Simulation summary

r2SCAN ΔSCF on r2SCAN+rVV10 geometries gives a surface Si atom (bonded to O and 2 Si, and to F of the adsorbate; 1.6 Å below the adsorbate-free surface's top heavy atom) beside reacted MoF6 (split into F5Mo (on Ge) and F (on Si)) on Si0.5Ge0.5(100), with OH on each dimer's Si and H on its Ge, on alternate sides of the row (coverage 0.82 per nm²) (remark: its lab check passed, but had no case like this; one random arrangement of the alloy; other products may be lower) a binding energy E_b of the silicon 2p3/2 level with respect to the vacuum level of the surface without adsorbates (calibrated to one measured line) of 105.57 eV, a Si 2p3/2 binding energy shift relative to the substrate peak of 1.93 eV, an initial-state term of ΔE_B(Si 2p3/2) relative to the substrate line of 1.12 eV and a final-state relaxation term in BE(Si 2p3/2) − BE(substrate Si 2p3/2) of 0.81 eV.